## the reaction AlH(CH3)2Br* → AlH(CH3)Br* + CH3* on Al-terminated Al3Ta(110)
optB88-vdW//rev-vdW-DF2 results
remark: the same calculation in rev-vdW-DF2 missed its lab check; the barrier may be too low, as DFT didn't follow the whole path
activation barrier from the adsorbed reactant: 0.68 eV

## dissociation of adsorbed PFO into adsorbed PO and F on Rh(111)
RPBE//rev-vdW-DF2 results
activation barrier from the adsorbed reactant: 0.83 eV

## the reaction CH3C(CH2)C(CH3)CH2O* → dmbd* + O* on Ru(10-15), dmbd: 2,3-dimethylbutadiene
r2SCAN+rVV10//rev-vdW-DF2 results
remark: the same calculation in rev-vdW-DF2 missed its lab check
activation barrier from the adsorbed reactant: 0.78 eV

## the reaction Ir(MeCp)(chd)* → Ir(MeCp)* + chd* on Ir(111), chd: 1,3-cyclohexadiene
rev-vdW-DF2 results
remark: this method missed its lab check; the path may rise further; only an estimate, as no saddle converged
activation barrier from the adsorbed reactant: 1.40 eV
energy of the transition state relative to the gas-phase reactant: 0.23 eV

## SiI2* → SiI* + I* on the Ni/Si-terminated NiSi(010) surface (lattice parameters b < a < c)
r2SCAN+rVV10//rev-vdW-DF2 results
remark: the same calculation in rev-vdW-DF2 missed its lab check
activation barrier from the adsorbed reactant: 0.27 eV
energy of the transition state relative to the gas-phase reactant: -3.33 eV

## the reaction MoO(NH3)(OH)* → MoO2(NH3)* + H* on Mo/N-terminated β-Mo2N(001)
optB88-vdW//rev-vdW-DF2 results
remark: the same calculation in rev-vdW-DF2 missed its lab check
activation barrier from the adsorbed reactant: 0.80 eV

## dissociation of adsorbed CHCHCHCHCCH into adsorbed CHCCHCHCCH and H on Mo(111)
optB88-vdW//rev-vdW-DF2 results
remark: the same calculation in rev-vdW-DF2 missed its lab check
activation barrier from the adsorbed reactant: 0.35 eV

## the reaction COOH* → CO2* + H* on Mo/Si-terminated tetragonal MoSi2(110)
optB88-vdW//rev-vdW-DF2 results
remark: the same calculation in rev-vdW-DF2 missed its lab check
activation barrier from the adsorbed reactant: 0.92 eV

## reaction Al(iPr-amd)I2* → AlI2* + iPr-amd* on Al-terminated θ-CuAl2(001), iPr-amd: N,N'-diisopropylacetamidinate
rev-vdW-DF2 results
remark: this method missed its lab check; the saddle has no imaginary mode on a rigid slab; the surface itself rearranges; further bonds break past the saddle
activation barrier from the adsorbed reactant: 1.24 eV
energy of the transition state relative to the gas-phase reactant: -0.15 eV

## SiI3N(CH3)2(a) → N(CH3)2(a) + SiI3(a) at the Si-terminated TaSi2(10-12) surface
optB88-vdW//rev-vdW-DF2 results
remark: the same calculation in rev-vdW-DF2 missed its lab check; only an estimate, as no saddle converged; further bonds break past the saddle
activation barrier from the adsorbed reactant: 0.11 eV
energy of the transition state relative to the gas-phase reactant: -0.90 eV

## Co(CH3CH(CH3)NCHCHNC(CH3)CH3)* → Co* + CH3CH(CH3)NCHCHNC(CH3)CH3* over the Al/Co-terminated CoAl (110) surface
r2SCAN+rVV10//rev-vdW-DF2 results
remark: the same calculation in rev-vdW-DF2 missed its lab check; the energy of spin polarization is rev-vdW-DF2's; the saddle has no imaginary mode on a rigid slab; the program warned about an electronic state; may be too high, as its change with spin is borrowed; the slab's lower magnetic state isn't used
activation barrier from the adsorbed reactant: 1.28 eV

## breakdown of surface-bound Al(CH3CH(CH3)O)(CH3)2 into Al(CH3)2 and CH3CH(CH3)O adsorbates on the aluminum-terminated (110) face of γ-phase TiAl
r2SCAN+rVV10//rev-vdW-DF2 results
remark: the same calculation in rev-vdW-DF2 missed its lab check; the slab's lower magnetic state isn't used
activation barrier from the adsorbed reactant: 0.93 eV
energy of the transition state relative to the gas-phase reactant: -1.23 eV